compound & symmetry & theory & atomic volume [Å^3/atom] \\
\hline
Ga8SeS7 & No. 8 & r2SCAN+D3(BJ) & 21.8 \\